Computed values

zinc-blende cadmium(II) telluride (space group F-43m), complex of a substitutional Ag impurity at the Cd site and a H interstitial defect, charge state 0 / DFT (r2SCAN) / Bader charge of Te (one atom 2.7 Å from the defect's centre): -0.14 e / Bader charge of Te (mean over 3 atoms 3.0 Å from the defect's centre): -0.53 e / Bader charge of Cd (mean over 3 atoms 4.4 Å from the defect's centre): 0.59 e / Bader charge of Cd (mean over 4 atoms 4.7 Å from the defect's centre): 0.59 e / Bader charge of Cd (mean over 3 atoms 5.0 Å from the defect's centre): 0.59 e
Rh (space group Fm-3m), cleavage through a sheet of Te on Rh sites in the (111) plane, 4.0 Te per nm² or 1 per 4 primitive cells of the plane, neutral cell, cut between atomic planes 2.19 Å apart, with Te in the crystal before cleaving / DFT (r2SCAN) / Bader charge of Te: 0.55 e / shortest Te-Rh distance: 2.687 Å / expansion normal to the sheet: 0.16 Å